Computed values

Formula; Space group; Case; Functional; Remark; Lowest zone-center optical phonon frequency (negative if imaginary) [cm-1]
CoGa2Zr; No. 63; -; DFT (PBEsol); -; 111.2
Cr4N; No. 221; -; DFT (PBEsol); -; 39.82
PdRu3Sc4; No. 65; -; PET-OMat-S (machine-learned potential); -; 117.6
Al2MnSi; No. 139; -; MACE-MPA-0 (machine-learned potential); -; 177.8
GaMoPt; No. 65; -; HSE06 hybrid DFT; doubtful: it relaxed to a cell whose proportions differ from the given one's by over 8%; -61.01
monoclinic benzene (C6H6); -; at 1.5 GPa; r2SCAN+D3(BJ); -; 53.12
V2WRe2; R-3m; -; PET-OMat-S (machine-learned potential); -; 160.1
Co9NiTa2; No. 123; -; r2SCAN meta-GGA; -; 99.27